Simulation summary

We ran r²SCAN on La3Ni4P4 (space group Immm) and found that its shear modulus is 70 GPa and its elastic modulus (E) is 177 GPa.
When Fm-3m Pd (111)/C2/m SrBi2O4 (100) is calculated with r²SCAN+rVV10 (remark: this method failed a lab check: work of separation), the work of separation per unit area is 1.04 J m-2.
When Fm-3m Rh (100)/I4/mmm Ba4As2O (001) is calculated with r²SCAN+rVV10 (remark: this method failed a lab check: work of separation), the work of separation per unit area is 1.73 J m-2.
We ran r²SCAN+rVV10 with HSE06 band edges on P-3m1 CaI2 (0001) on a Pnma SrCaSi (100) substrate and found that its VBO (CaI2 − SrCaSi) is -3.72 eV and its CBO (CaI2 − SrCaSi) is -0.285 eV.
When R-3c Ga2O3 (0001) on a P3121 Se (10-10) substrate is calculated with r²SCAN+rVV10 with HSE06 band edges, the VBO (Ga2O3 − Se) is -1.44 eV and the CBO (Ga2O3 − Se) is 1.62 eV.
We ran r²SCAN+rVV10 on F-43m GaAs(110) on P-3m1 MgO2H2(0001), fit 2 and found that its work of separation per unit area is 0.212 J m-2, its shortest nearest-neighbour distance across the interface is 2.70 Å and its interface dipole Δ is 0.182 eV.
When Pmc21 InGaN2 (100) [wurtzite (11-20)]/I4mm BaSrTi2O6 (110) [perovskite (100)] is calculated with r²SCAN+rVV10, the work of separation per unit area is 2.76 J m-2, the shortest nearest-neighbour distance across the interface is 1.98 Å and the interface dipole Δ is -0.559 eV.
When Hf3Bi/a-Al2O3 is calculated with r²SCAN (remark: a learned potential made the glass; this method failed a lab check: effective work function on HfO₂), the EWF is 3.79 eV.
When R-3m SrNiF6 (10-10) on a Fm-3m Rb2O (100) substrate is calculated with r²SCAN+rVV10 with HSE06 band edges, the VBO (SrNiF6 − Rb2O) is -2.88 eV and the CBO (SrNiF6 − Rb2O) is -1.79 eV.
When P-6m2 WC (10-10)/P4mm PbTiO3 (100) is calculated with r²SCAN+rVV10 (remark: this method failed a lab check: work of separation), the work of separation per unit area is 1.39 J m-2.
We ran r²SCAN+rVV10 with HSE06 band edges on P4/nmm SmSF (001) on a P4/nmm WO3 (001) substrate (remark: 4f levels left out) and found that its VBO (SmSF − WO3) is 2.06 eV and its CBO (SmSF − WO3) is 2.43 eV.
We ran r²SCAN+rVV10 on CuFSSr (space group P4/nmm) and found that its bulk modulus is 78 GPa.
When monolayer InSe on Cr(100) is calculated with r²SCAN+rVV10 (remark: the sheet didn't stay whole), the unrelaxed interfacial cleavage energy is 4.98 J m-2, the work function Φ of the contact is 4.16 eV and the shift of the vacuum level caused by the 2D overlayer is 1.19 eV.
When SiGe (100) with a Zr5Ge3 overlayer is calculated with r²SCAN with HSE06 band edges, the n-type barrier height is 0.467 eV and the p-type barrier height is 0.568 eV.
We ran r²SCAN+rVV10 on P63/mmc V2AlC (0001)/I41/amd YVO4 (110) (remark: this method failed a lab check: work of separation) and found that its work of separation per unit area is 2.33 J m-2.
When Fm-3m Pt (100)/F-43m YNiSb (110), coincidence cell 3 is calculated with r²SCAN+rVV10, the shortest nearest-neighbour distance across the interface is 2.47 Å and the interface dipole Δ is 2.26 eV.